r2SCAN-L run on Bi4Ti in #15 finished: average DOS within approximately ±0.4 eV of the Fermi level = 0.666 states/eV per atom
DFT (PBEsol) run on SnSr2BaN in #10, barium-site europium (EuBa), 1 out of 6 finished: energy of substitution = -0.99 eV
DFT (LDA) run on InSbS in #12 finished: lowest optical-branch frequency at the BZ center (negative for an imaginary mode) = 48.44 cm⁻¹
DFT (PBEsol) run on RhNbZr2 in #123, rhodium-site iridium (IrRh), 1 out of 8 finished: energy of substitution = -0.15 eV
EAM (force field) run on MoTa7 (100) in #139, film thickness 11.5 Å finished: surface energy = 2.03 J m-2
DFT (r2SCAN) run on Al2SiGeO6 in #157 finished: hole conductivity effective mass (directional harmonic mean) = 0.792 m_e, G_VRH = 86.87 GPa, modulus of elasticity (Hill average) = 219.4 GPa, E_mix (ref. AlGeO3 and AlSiO3, both P-31m) = -12.81 meV/atom, ν_VRH = 0.263, speed of sound (longitudinal, polycrystalline) = 8.524 km s⁻¹
DFT (LDA) run on Al4Nb2La in #139 finished: average DOS within approximately ±0.2 eV of the Fermi level = 0.845 states/eV per atom
DFT (r2SCAN) run on BiSn2In9 in #123, neutral interstitial carbon atom (C_i), 24-site supercell (remark: doubtful: the cells may differ in a second way, such as a distortion that only some of them made, so their differences needn't come from the stated change) finished: average DOS within approximately ±0.4 eV of the Fermi level = 0.449 states/eV per atom
hybrid DFT (HSE06) run on Al5Ag (10-10) in #164, film thickness 5.0 Å finished: E_vac − EF = 4.28 eV
hybrid DFT (HSE06) run on Al6Cu2CoRu in #156 (remark: doubtful: it includes the strain energy of another functional's geometry) finished: ΔEf = -0.40 eV/atom
DFT (PBEsol) run on Al3Zr12Sc in #123, neutral missing zirconium atom (VZr) (site 5 of 5), 32-site supercell finished: average DOS within approximately ±0.4 eV of the Fermi level = 1.075 states/eV per atom
DFT (PBEsol) run on Ba2FeGe2O7 in P-421m finished: maximum local spin moment = 3.324 Bohr magnetons